According to WC, the (100) surface plane of matlockite-type lanthanum oxychloride (slab thickness = 4.1 Å) (remark: doubtful: it includes the strain energy of another functional's geometry) has a surface formation energy of 0.56 J m-2.
At the GGA-PBE level, LiNO3 (lithium nitrate) in R-3c, No. 167 shows a theoretical largest spacing between adjacent energy levels near the Fermi level of 3.068 eV and a theoretical energy gap between occupied and unoccupied states of 3.068 eV.
At the CHGNet 0.3.0 (machine-learned potential) level, a 2D form of ordered HfTe1.5Se0.5 (remark: doubtful: the cell and its end members may not have kept one structure) shows a mixing enthalpy ΔH_mix with respect to HfSe2 and HfTe2 in the same 2D structure of -9.980 meV atom⁻¹.
At the r2SCAN+D4 level, Mg3ZnO4 in R-3m shows a theoretical direct band gap of 3.873 eV.
At the SevenNet-l3i5 (machine-learned potential) level, Co4SiGe3 in Cm shows a lowest zone-center optical phonon frequency (negative if imaginary) of 105.0 cm⁻¹.
According to GGA-PBEsol, Au2AgPd5In2 in Pm, No. 6 has a theoretical VBM–CBM gap of 0.00 eV.
At the PBEsol+U level, the neutral manganese self-interstitial in MnSe (manganese selenide) in R-3m, No. 166 (28-atom host supercell) shows a net spin magnetisation per cell of 3 μB and a largest single-site spin moment (m_max) of 4.504 μB.
According to GGA-PBEsol, the (11-20) surface plane of SnGe2SeTe2 in P3m1, No. 156 (slab thickness = 4.2 Å) has an ionization potential of 4.83 eV.
According to PBE+D3(BJ), ordered Sn0.5Ge0.5 in R-3m, No. 166 (remark: doubtful) has a mean density of states in a window of roughly ±0.2 eV centred on E_F of 0.036 states/eV per atom.
According to GGA-PBE, neutral hydrogen at an interstitial site in ordered Si0.5Ge0.5 in R-3m, No. 166 (52-atom simulation cell, Ge-rich chemical potentials) (remark: doubtful) has a defect formation enthalpy ΔH_f of 1.37 eV.
At the r²SCAN level, a (100) slab of MnP (manganese phosphide) (~10 Å thick) shows a mean density of states in a window of roughly ±0.2 eV centred on E_F of 0.486 states/eV per atom, a near-E_F spin polarization of -13.01 % and a largest single-site spin moment (m_max) of 2.660 μB.
According to PBE+D3(BJ), Nb3WS5Te3 in Cm, No. 8 has a mixing energy relative to W4S5Te3 and Nb4S5Te3 in the Cm structure of 6.391 meV atom⁻¹.
At the LDA level, the (11-20) surface plane of FePd (iron palladium) in R-3m, No. 166 (slab thickness = 4.0 Å) shows a WF of 4.66 eV.
At the HSE06 level, ordered Hf0.5Ti0.5Br0.5Cl3.5 in P1, No. 1 shows a theoretical VBM–CBM gap of 3.44 eV.
At the vdW-DF-cx level, a 2D form of PbSiCSn in Pmm2, No. 25 (2 monolayers) shows a mean density of states in a window of roughly ±0.2 eV centred on E_F of 0.273 states/eV per atom.
At the Stillinger-Weber (force field) level, Zn4CdHgS6 in Pm shows an average volume per atom of 21.5 A^3/atom.
At the GGA-PBEsol level, a neutral gold vacancy defect in Li3Au in Fm-3m, No. 225 (32-atom simulation cell, Au-rich chemical potentials) shows a defect formation enthalpy ΔH_f of 1.75 eV.
At the GGA-PBE level, vanadium at the chromium position in a sheet of GeCrTe3 (1 of 6 replaced) shows an ionization potential of 4.97 eV.
At the GGA-PBEsol level, a neutral germanium vacancy defect in Si2CGe in P3m1, No. 156 (biaxially strained by +2% in the (0001) plane (ordered-cell indices), supercell of 36 atoms, chemical potentials of the pure elements) shows a defect formation enthalpy ΔH_f of 2.77 eV.
In the lab, undoped MgCl2 (R-3m) shows a band gap of 9.2 eV. At the r²SCAN level, the neutral magnesium self-interstitial in MgCl2 (magnesium chloride) in P42/mnm, No. 136 ((001)-oriented, in-plane biaxial strain of -1%, supercell size 24 atoms) shows a theoretical largest spacing between adjacent energy levels near the Fermi level of 2.805 eV and a theoretical energy gap between occupied and unoccupied states of 2.141 eV.
According to r2SCAN+rVV10, PbGe4C5 in R3m, No. 160 has an electron effective mass m* of 0.34 m_e.
At the RPBE level, arsenic at the sulfur position in ordered CdTe0.5S0.5 in P-4m2, No. 115 (1 of 8 replaced) shows a theoretical largest spacing between adjacent energy levels near the Fermi level of 0.457 eV and a theoretical energy gap between occupied and unoccupied states of 0.000 eV.
According to GGA-PBE, a neutral lattice vacancy (site 2 of 2) in 4H-germanium (pure-element reservoirs, 32-atom supercell) has a defect formation enthalpy ΔH_f of 2.17 eV.
At the GGA-PBE level, lead at the aluminum position in ordered ScGa0.5Al0.5O3 in R3, No. 146 (1 of 4 replaced) (remark: doubtful: it includes the strain energy of another functional's geometry) shows a substitution energy E_sub of 7.02 eV.